DFT results

| Formula | Symmetry | Functional | Result |
|---|---|---|---|
| Ru4Mn2Y3 | P-1 | DFT (r2SCAN) | N_4d(EF) of Y in states/(eV·Y atom) 0.47; N_3d(EF) of Mn in states/(eV·Mn atom) 0.43; N_4d(EF) of Ru in states/(eV·Ru atom) 0.77 |
| Ta4Nb3W2 | C2/m | DFT (r2SCAN) | N_5d(EF) of Ta in states/(eV·Ta atom) 0.98; N_4d(EF) of Nb in states/(eV·Nb atom) 0.94; N_5d(EF) of W in states/(eV·W atom) 0.64 |
| Sn13Co4La3 | Pm-3n | DFT (r2SCAN) | N_5d(EF) of La in states/(eV·La atom) 0.35; N_4f(EF) of La in states/(eV·La atom) 0.077; N_3d(EF) of Co in states/(eV·Co atom) 0.45; N_5s(EF) of Sn in states/(eV·Sn atom) 0.040; N_5p(EF) of Sn in states/(eV·Sn atom) 0.23 |
| BaMgAu2Ga2 | P-3m1 | DFT (r2SCAN) | N_5d(EF) of Ba in states/(eV·Ba atom) 0.54; N_5d(EF) of Au in states/(eV·Au atom) 0.078; N_4s(EF) of Ga in states/(eV·Ga atom) 0.039; N_4p(EF) of Ga in states/(eV·Ga atom) 0.59 |
| GaPd9Sb2 | P4/mmm | DFT (r2SCAN) | N_4d(EF) of Pd in states/(eV·Pd atom) 0.25; N_4s(EF) of Ga in states/(eV·Ga atom) 0.050; N_4p(EF) of Ga in states/(eV·Ga atom) 0.16; N_5s(EF) of Sb in states/(eV·Sb atom) 0.053; N_5p(EF) of Sb in states/(eV·Sb atom) 0.50 |
| Mg3Si2 | C2/c | DFT (r2SCAN) | N_3p(EF) of Si in states/(eV·Si atom) 0.24 |
| Pt8Mg2As | P4/mmm | DFT (r2SCAN) | N_5d(EF) of Pt in states/(eV·Pt atom) 0.83; N_4s(EF) of As in states/(eV·As atom) 0.027; N_4p(EF) of As in states/(eV·As atom) 0.25 |
| VPd2Te6 | Pnnm | r2SCAN+rVV10 | N_4d(EF) of Pd in states/(eV·Pd atom) 0.21; N_3d(EF) of V in states/(eV·V atom) 0.76; N_5s(EF) of Te in states/(eV·Te atom) 0.024; N_5p(EF) of Te in states/(eV·Te atom) 0.37 |